DFT-r2SCAN gives rhombohedral Ni3Au3Sn2 in #166 (biaxial ε∥ = +1.5%, (11-20) plane) a density of states within about 0.2 eV of the Fermi energy of 0.439 states/eV per atom, an E_strain of 1.180 meV per atom and a direction-averaged in-plane stress σip (positive for tension) of 0.817 GPa.
PW91 predicts that tetragonal BaCu3Ga4 in #123 has a density of states within about 0.2 eV of the Fermi energy of 0.449 states/eV per atom.
DFT-PBE predicts that monoclinic ordered Hf0.5Zr1.5CN in #8 (biaxial ε∥ = -1.5%, (100) plane) has a density of states within about 0.2 eV of the Fermi energy of 0.255 states/eV per atom, an E_strain of 9.294 meV per atom and a direction-averaged in-plane stress σip (positive for tension) of -8.063 GPa.
DFT (LDA) gives monoclinic SrZrC2I2 in #8 (+2.4% biaxial strain in (001), no Poisson relaxation) a density of states within about 0.2 eV of the Fermi energy of 0.333 states/eV per atom, an E_strain of 8.150 meV per atom and a direction-averaged in-plane stress σip (positive for tension) of 2.320 GPa.
DFT-r2SCAN gives a free-standing 2D crystal of WVTe4 a density of states within about 0.2 eV of the Fermi energy of 0.280 states/eV per atom, a spin polarization near EF of -58.68 %, an average in-plane Young's modulus Y2D of 67.20 N/m and a maximum atom-resolved spin moment of 1.269 Bohr magnetons.
DFT-PBE gives orthorhombic Ag5CuSn2 in #25 a density of states within about 0.2 eV of the Fermi energy of 0.281 states/eV per atom.
DFT-PBE predicts that tetragonal AgO in #131 has a density of states within about 0.2 eV of the Fermi energy of 0.439 states/eV per atom and an average band velocity magnitude at EF of 3.573 10⁵ m/s.
SCAN predicts that 1T-PdTe2 has a density of states within about 0.2 eV of the Fermi energy of 0.462 states/eV per atom and an average band velocity magnitude at EF of 7.008 10⁵ m/s.
DFT-r2SCAN predicts that Zr2CrN in P63/mmc has a density of states within about 0.2 eV of the Fermi energy of 0.494 states/eV per atom, a spin polarization near EF of 8.06 % and a maximum atom-resolved spin moment of 2.949 Bohr magnetons.
DFT-r2SCAN predicts that trigonal ordered Ge0.5Si2Sn0.5C2 in #156 has a density of states within about 0.2 eV of the Fermi energy of 0.121 states/eV per atom.
DFT-PBEsol predicts that LuPtNiSi2 in I4mm has a density of states within about 0.2 eV of the Fermi energy of 0.416 states/eV per atom.
PBE+rVV10L gives AgCuO2 in C2/m (-1% biaxial strain in the (001) plane) a density of states within about 0.2 eV of the Fermi energy of 0.340 states/eV per atom, an average band velocity magnitude at EF of 2.117 10⁵ m/s, an E_strain of 1.201 meV per atom and a direction-averaged in-plane stress σip (positive for tension) of -1.346 GPa.